Computed values

ordered Zn$_{0.75}$Cd$_{0.25}$O [#47] was studied in r²SCAN, where its V/N equals 11 Å3/atom.
Within HSE, BaSrZnAsSb [#6] is found to have a density of 4.829 g/cc, an average nearest-neighbour interatomic distance of 2.733 Å, a length of lattice vector a of 7.819 Å, a cell length b of 4.553 Å, a unit-cell edge length c of 9.806 Å and a conventional unit cell angle β of 106.4 °.
WCuAl [#151] was studied in HSE, where its lowest zone-centre optic mode frequency (negative when imaginary) equals 41.61 cm^-1.
RbAu$_{3}$Si [#160] (under biaxial strain of +1.5% in the (11$\bar{2}$0) plane) was studied in HSE, where its computed minimum direct band gap equals 0.313 eV, its energy relative to the unstrained structure equals 2.937 meV atom⁻¹ and its half-trace of the in-plane stress tensor (compression negative) equals 1.302 GPa.
BiSbSTeSe [#8] was studied in optB86b-vdW (remark: doubtful: it includes the strain energy of another functional's geometry), where its ΔH$_{f}$ equals -0.3 eV/atom.
Within DD-RSH-CAM+SOC, HfTiSn2C4 [P3m1] is found to have a computed band-gap energy of 1.7 eV.
Ba2Ag [P-3m1] was studied in WC, where its ΔH$_{f}$ equals 0.0 eV/atom.
Within OFR2, BaNi3 [R-3m] (+1% uniaxial strain along [0001]) is found to have a V/N of 19 Å3/atom.
SrCaNBr [#186] (lattice fixed to that of SrCaNI) was studied in GGA-PBEsol, where its static relative permittivity equals 20.
PbAg$_{2}$Se$_{2}$ [#164] was studied in rSCAN (remark: doubtful: it includes the strain energy of another functional's geometry), where its ΔH$_{f}$ equals -0.3 eV/atom.
Sc2InYN4 [R-3m] was studied in GGA-PBEsol, where its average electron effective mass equals 0.39 mₑ.
CuPt-ordered Ga$_{0.5}$Al$_{0.5}$As was studied in GGA-PBEsol, where its lowest zone-centre optic mode frequency (negative when imaginary) equals 63.08 cm^-1, its lattice thermal conductivity at 300 K, averaged over x, y and z equals 34.88 W/m·K, its κ$_{L}$ perpendicular to c at 300 K equals 36.26 W/m·K, its lattice thermal conductivity in the c direction at 300 K equals 32.11 W/m·K and its isotropic average of the lattice thermal conductivity tensor at 300 K in the absence of isotopic disorder equals 35.33 W/m·K. Experiment gives Ga0.5Al0.5As (alloy, F-43m) a thermal conductivity of 11 W/(m K) (alloy).
Within GGA-PBEsol, Ba$_{3}$Lu$_{2}$O$_{6}$ [#139] is found to have a V/N of 18 Å3/atom.
Within HSE, La$_{2}$GaCu$_{3}$O$_{6}$ [#12] is found to have a density of 5.674 g/cc, an average nearest-neighbour interatomic distance of 1.940 Å, a length of lattice vector a of 6.132 Å, a cell length b of 10.65 Å, a unit-cell edge length c of 6.049 Å and a conventional unit cell angle β of 110.0 °.
Within WC, Si$_{7}$C [#25] (-2.4% uniaxial strain parallel to [100]) is found to have a V/N of 17 Å3/atom.
Ti$_{3}$MoS$_{2}$Se$_{6}$ [#25] was studied in revTPSS, where its density of states within about 0.4 eV of the Fermi energy equals 0.495 states/eV per atom.
Cu3Au-type MnNi$_{3}$ (under biaxial strain of +1.6% in the (001) plane) was studied in GGA-PBEsol (remark: without LO-TO splitting), where its highest phonon wavenumber at q = 0 (without LO–TO splitting) equals 297 cm^-1.
Pb$_{3}$SnSe$_{4}$ [#166] (under biaxial strain of -3% in the (0001) plane) was studied in DFT-LDA, where its lowest zone-centre optic mode frequency (negative when imaginary) equals 23.01 cm^-1.
Ba$_{3}$Sc$_{4}$O$_{9}$ [#148] was studied in MACE-MPA-0 (machine-learned potential), where its bulk modulus equals 120 GPa.
Within TM, Ge$_{2}$Si$_{2}$C [#160] (remark: doubtful: it includes the strain energy of another functional's geometry) is found to have a ΔH$_{f}$ of 0.3 eV/atom.
cobalt digermanide [#58] was studied in GGA-PBEsol, where its ΔH$_{f}$ equals -0.1 eV/atom.
SnHfV$_{2}$S$_{8}$ [#10] was studied in rVV10, where its computed band-gap energy equals 0.0 eV.
MgCd$_{5}$Te$_{6}$ [#156] was studied in PET-OMAD-S+D3(BJ) (machine-learned potential), where its lattice thermal conductivity at 300 K, averaged over x, y and z equals 2.810 W/m·K, its κ$_{L}$ perpendicular to c at 300 K equals 2.859 W/m·K, its lattice thermal conductivity in the c direction at 300 K equals 2.714 W/m·K and its isotropic average of the lattice thermal conductivity tensor at 300 K in the absence of isotopic disorder equals 2.851 W/m·K.
ordered GaAs$_{0.8}$Sb$_{0.2}$ [#119] was studied in HSE, where its computed band-gap energy equals 0.9 eV.